One CH4 molecule in bridged organosilica glass (SiCOH) with 25% CH$_2$ and 75% O bridges (simulated as Si$_{32}$C$_{16}$O$_{48}$H$_{32}$) was studied in transition-state theory on PBE0-D3(BJ) on r2SCAN+rVV10 geometries (remark: not checked against measurements; the glass is a bond-switching model; uncertain by an order of magnitude or more; a real film may be far more permeable; in some cells one of the path's saddles is unconfirmed, so the barrier may be too low), where its log10 P (P in mol m⁻¹ s⁻¹ Pa⁻¹, dilute gas, 25 °C, median of 5 cells) equals -30.2, its log10 P (P in mol m⁻¹ s⁻¹ Pa⁻¹, dilute gas, 200 °C, median of 5 cells) equals -24.4 and its log10 P (P in mol m⁻¹ s⁻¹ Pa⁻¹, dilute gas, 400 °C, median of 5 cells) equals -21.4.
Within transition-state theory on r2SCAN+rVV10, one He atom in normal-density amorphous SiO$_2$ generated by bond switching (bottleneck geometry for a single cell: centre to nearest atom of the empty glass 2.53 Å, ring composition 11 Si and 11 O, shortest guest–glass separation He···O 2.57 Å) (remark: this method missed its lab check on average over such films; the glass is a bond-switching model; uncertain by an order of magnitude or more; this model of silica is too open, and so too permeable) is found to have a log10 of that cell's dilute-gas permeability in mol/(m s Pa) at 25 °C of -13.4, a log10 of that cell's dilute-gas permeability in mol/(m s Pa) at 200 °C of -13.1, a log10 of that cell's dilute-gas permeability in mol/(m s Pa) at 400 °C of -12.9 and a log10 of that cell's dilute-gas permeability in mol/(m s Pa) at 900 °C of -12.7.
One HCl molecule in organosilicate glass (SiCOH) with two methyl groups to three Si (modelled as Si27C18O45H54) (at one cell's bottleneck, centred 1.82 Å from the nearest atom of the undisturbed glass, closest contact H to H 2.24 Å) was studied in transition-state theory on r2SCAN+rVV10 (remark: not checked against measurements; the glass is a bond-switching model; may hold only below about 10^5 Pa; a lower path may be missing; uncertain by an order of magnitude or more; a real film may be far more permeable), where its log10 of that cell's dilute-gas permeability in mol/(m s Pa) at 25 °C equals -15.9.
One Ne atom in amorphous Si$_{28}$B$_{24}$N$_{54}$C$_8$H$_{10}$ cell representing SiBCN with 8 at.% H (site: bottleneck of one cell, ring atoms: 6 Si, 3 B, 2 C, 7 N, center to nearest atom of undisturbed glass: 1.53 Å, closest contact: Ne–H 1.89 Å) was studied in transition-state theory on r2SCAN+rVV10 (remark: not checked against measurements; the glass is a bond-switching model; uncertain by an order of magnitude or more; a real film may be far more permeable), where its log10 of that cell's dilute-gas permeability in mol/(m s Pa) at 25 °C equals -20.6, its log10 of that cell's dilute-gas permeability in mol/(m s Pa) at 200 °C equals -18.1 and its log10 of that cell's dilute-gas permeability in mol/(m s Pa) at 400 °C equals -16.7.